Calculated properties

compound & space group & system & theory & remark & result \\
\hline
ordered ZrRhSb0.75As0.25 & P-43m & - & HSE06 & - & heat of formation -1.29 eV/atom \\
silver gallium telluride & P21/c & (010) surface, d_slab = 12.2 Å & HSE06 & - & E_vac − E_VBM 5.70 eV \\
Mg2HgSnS3Te & Imm2 & - & r²SCAN & - & crystal density 5.203 g/cm^3; mean NN distance 2.648 angstrom; a 5.385 angstrom; unit cell dimension b 5.429 angstrom; unit cell dimension c 25.84 angstrom; average distance d_avg from Hg to the 4 nearest atoms 2.815 angstrom \\
ordered In0.5Ga0.5Se & P-6m2 & neutral indium vacancy (next to 1 In and 3 Se), cell size N_atoms = 48 & optPBE-vdW & doubtful & net spin magnetization integrated over the cell 0.334 μB; maximum local spin moment 0.019 μB \\
Sc2Mn3Cd4 & Fmmm & - & r2SCAN+rVV10 & - & average DOS within approximately ±0.4 eV of the Fermi level 0.710 states/eV per atom; spin polarisation of the electronic states near the Fermi level -37.90 %; maximum local spin moment 3.819 μB \\
W2Sc2C3 & C2/m & (001) surface, d_slab = 10.3 Å & r²SCAN & - & average DOS within approximately ±0.2 eV of the Fermi level 0.614 states/eV per atom \\
ZnSn7O8 & Amm2 & - & r2SCAN+D3(BJ) & - & theoretical largest eigenvalue gap in the neighborhood of the Fermi level 0.895 eV; theoretical gap between the highest occupied and lowest unoccupied levels 0.895 eV \\
FeLuNO & P4/mmm & - & PBEsol+SOC & - & magnetization M 0.94 μ_B/atom \\